First-principles data

Q: What does HSE06 hybrid DFT give for NbWCo4 (F-43m) (remark: doubtful: the cell and its end members may not have kept one structure)?
A: The mixing energy relative to NbCo2 and WCo2 in the Fd-3m structure is -225.8 meV per atom.